DFT results

CaHfIr in P4/nmm, No. 129, Ti$_\text{Hf}$, 1 in every 8 substituted by LDA -> density of states within about 0.4 eV of the Fermi energy 0.895 states/eV per atom
Ga$_5$P$_4$Sb in Cm, No. 8, (010)-oriented surface, 7.9 Å thick film by PBEsol -> VBM depth below vacuum 5.1 eV
La$_5$As$_2$P$_2$Sb in C2/m, No. 12 by MACE-MPA-0 (machine-learned potential) -> E$_f$ -1.5 eV atom⁻¹
Be$_3$Zn$_4$Te$_7$ in R3m, No. 160 by PET-OMat-S (machine-learned potential) -> K$_0$ 48 GPa
La$_4$Te$_3$S in R$\bar{3}$m, No. 166 by PBEsol -> E$_f$ -1.8 eV atom⁻¹
Ti2TaFe in P4/mmm, neutral Ti-on-Ta antisite, 32-atom cell by r2SCAN -> density of states within about 0.4 eV of the Fermi energy 0.801 states/eV per atom
ZrAu$_2$Ga, (110) surface slab, around 9 angstroms thick, outermost gold swapped out for copper by PBEsol -> density of states within about 0.2 eV of the Fermi energy 0.593 states/eV per atom
FeRh$_3$Al$_2$ in P4/mmm, No. 123 by PBEsol -> cell length a 2.953 angstrom, lattice parameter c 8.984 angstrom, mass per unit volume 8.873 g/cm3, mean nearest-neighbour distance 2.557 angstrom, mean bond length at the Rh site for 8-fold coordination 2.569 angstrom
Cu$_2$AsSe$_2$S in Cmc2$_1$, No. 36, (010)-oriented surface, 11.0 Å thick film by HSE12 (remark: doubtful: it includes the strain energy of another functional's geometry) -> surface energy γ 0.1 J/m2
ZrTaC$_2$ in R$\bar{3}$m, No. 166, neutral Vac$_\text{C}$ (next to 6 Ta), relative to the pure elements, supercell of 32 atoms by r2SCAN -> ΔE$_f$ 0.9 eV
ScMnF$_5$ in C2/c, No. 15, neutral Cu$_\text{i}$, 28-atom supercell by PBEsol+DMFT -> largest screened d-shell local moment in the paramagnetic phase 4.920 Bohr magnetons, max. d-shell μ$_{inst}$ 4.928 Bohr magnetons
MoRu4Co in P-6m2, (11-20) surface, 6.7 Å film by HSE06 -> total magnetic moment per atom 0.9 μB/atom
IrB$_3$ in P6$_3$/mmc, No. 194, (11$\bar{2}$0)-oriented surface, 5.8 Å thick film by r2SCAN+SOC (remark: doubtful) -> density of states within about 0.2 eV of the Fermi energy 0.301 states/eV per atom
HfAu2Al in P63/mmc, (10-10) surface, 3.8 Å film by r2SCAN -> electron work function 4.1 eV
In$_2$AlP$_3$ in Cmc2$_1$, No. 36, (110)-oriented surface, 11.9 Å thick film by PBEsol -> E$_{vac}$ − E$_{CBM}$ 3.8 eV
LaPdZn in Pnma, Ga substituting for Zn, 1 in 8 by PBEsol -> density of states within about 0.4 eV of the Fermi energy 0.633 states/eV per atom
Mn$_2$Ge in I4/mmm, No. 139, (100)-oriented surface, 8.8 Å thick film by HSE06 (remark: doubtful: it includes the strain energy of another functional's geometry) -> surface energy γ 1.0 J/m2
Be12Pd in I4/mmm, neutral Be vacancy (site 2 of 3), 52-atom cell, Be-rich by r2SCAN+SOC -> ΔE$_f$ 0.4 eV
Sc$_5$S$_2$ in C2/c, No. 15, (001)-oriented surface, 6.2 Å thick film by PBEsol -> electron work function 3.3 eV
1T-NbS2 in P-3m1, Ru substituting for Nb, 1 in 9 by HISS -> density of states within about 0.4 eV of the Fermi energy 0.326 states/eV per atom
Si$_2$CGe in Cm, No. 8, (010)-oriented surface, 6.6 Å thick film by r2SCAN -> computed E$_g$ (direct) 0.495 eV
Hg$_7$BiO$_8$ in Cm, No. 8, dopants far apart by rVV10 -> computed largest gap near E$_F$ 0.764 eV, computed energy of the lowest unoccupied state relative to the highest occupied state 0.764 eV
PdCu8 in I4/mmm, (100) surface, 3.8 Å film by HSE06 -> computed E$_{gap}$ 0.0 eV
Hf$_2$ZrS$_4$Se$_2$ in C2, No. 5 by rVV10 -> harmonic mean of the directional hole effective masses 0.564 m_e, shear modulus (VRH average) 23.71 GPa, aggregate Young's modulus Y (VRH) 58.60 GPa, VRH Poisson's ratio 0.236